First-principles data

At the sX-LDA level, a (100) slab of BeZn4S5 [I-4m2, No. 119] (5.6 Å film) shows a theoretical Eg of 2.8 eV. At the TM level, TaNiSi [Pnma] shows a theoretical Eg of 0.0 eV. At the DFT-PBEsol level, a (101) slab of YHf4Co5 [P4/mmm, No. 123] (9.2 Å film) shows a theoretical Eg of 0.0 eV. According to DFT-HSE06, the (110) surface of LaPt [Fm-3m] (16.8 Å film) has a theoretical Eg of 0.0 eV. In the lab, bulk LaPt (Cmcm) shows a band gap of 0 eV (a metal, no gap). According to HISS, a (11-20) slab of Fe2CoNi [R3m, No. 160] (3.7 Å film) has a theoretical Eg of 0.0 eV. At the DFT-HSE06 level, CaPbTeS [P4/mmm, No. 123] shows a theoretical Eg of 1.2 eV. At the DFT-HSE06 level, W2SiC [Pmm2, No. 25] shows a theoretical Eg of 0.0 eV. At the DFT-HSE06 level, V2CO [Cmcm, No. 63] shows a theoretical Eg of 0.0 eV. At the vdW-DF2 level, MoCoNi2Si5 [I-4m2] shows a theoretical Eg of 0.0 eV. At the PBEsol+D3(BJ) level, a (11-20) slab of InAlO3 [R3c, No. 161] (10.3 Å film) shows a theoretical Eg of 1.9 eV. At the DFT-HSE06 level, the (11-20) surface of Hg2ZnTe3 [P3m1] (4.5 Å film) shows a theoretical Eg of 2.3 eV. According to DFT (LDA), a (11-20) slab of Cd4ZnS5 [R3m, No. 160] (4.0 Å film) has a theoretical Eg of 2.4 eV.